Simulation summary

low-density a-InGaZnO4 (ρ = 5.24 g/cm³), Ga atom (with a share of the trapped electrons; neighbours O at 1.84, 1.87 and 1.99 Å; nearest metal Ga at 2.57 Å; 1.45 Å from the defect) at an O vacancy (charge 0; the missing O was bonded to 2 Ga and 1 Zn; nearest metals Ga at 1.4 Å, Ga at 1.6 Å, Zn at 2.2 Å, Ga at 3.3 Å and In at 3.3 Å) / r2SCAN (remark: not checked against measurements; a learned potential made the glass; with the core hole its sign may differ) / initial-state Ga 1s binding-energy shift (relative to its element's mean in the defect-free film) 0.27 eV / initial-state Ga 1s binding-energy shift (relative to the same atom without the defect) 0.35 eV